DFT results

When Ca₂LiCdGa₆ (space group P-4m2, No. 115) (SL with (m, n) = (1, 1)) is calculated with PET-MAD-S 1.6 (machine-learned potential), the atomic volume is 20.1 A^3/atom.